Simulation summary

formula	symmetry	system	method	result
Ba₁₂MoSn₄P₁₀Cl	P1	-	HSE	calculated energy gap 0.8 eV
BiSbO₃	P2₁/c	-	r²SCAN	bulk modulus B_0 30 GPa
RhCu3H	P3m1	-	r²SCAN	bulk modulus B_0 174 GPa
Pt2CuGa	Cmcm	no spin	r²SCAN	formation energy from the elements -0.5 eV atom⁻¹
TlBO₃	Pnma	-	r2SCAN+rVV10	net magnetic moment μ 0.0 μB/atom
Ta₂₂TlGa₅SnC₁₆	R3m	-	r²SCAN	net magnetic moment μ 0.0 μB/atom
LuAl₃Te₆ (lutetium aluminum telluride)	P-31c	bromine-for-tellurium substitution (BrTe)	the study of a defect in HSE06 (with r2SCAN+rVV10's lattice and size correction)	Br donor level below the conduction band minimum (HSE06) 0.50 eV; HSE06 defect acceptor level above the VBM 2.09 eV; deepest defect transition level measured from the nearer of the VBM and CBM (HSE06) 0.50 eV
Ru4Pt3	R-3m	(0001) surface	r²SCAN	specific surface energy 1.1 J/m2